First-principles data

formula, space group, case, experiment, functional, ionization potential [eV]
rhombohedral Ga2SSe2, R3m, (11-20) facet, -, r2SCAN+rVV10, 6.12
monoclinic ordered In0.5Al0.5S, C2/c, (001) facet, -, DFT-r2SCAN, 5.94
ThTaN3, Pnma, (010) surface, -, DFT-r2SCAN, 4.86
aragonite CCaO3, -, (102) facet, -, DFT-r2SCAN, 5.88
LuCuO2, R-3m, (01-12) surface, -, r2SCAN+U+rVV10, 5.15
Zn24S23, Cm, (010) surface, -, DFT-r2SCAN, 6.38
cubic Ba2CdO6Se, Fm-3m, (311) facet, -, DFT-r2SCAN, 5.27
triclinic CsSSe2Sn, P-1, (001) facet, -, r2SCAN+rVV10, 4.64
tetragonal BiBrO, P4/nmm, (001) facet, "BiBrO (P4/nmm): ionisation energy = 5.94 eV (as-prepared powder, UPS)", DFT (LDA), 7.16
trigonal H2O6P2U, P-3m1, (0001) facet, -, r2SCAN+rVV10, 4.35
orthorhombic Bi2O9W2, Cmc21, (100) facet, -, DFT-r2SCAN, 8.23
monoclinic AlLuO3, P21/m, (20-3) facet, -, DFT-r2SCAN, 5.16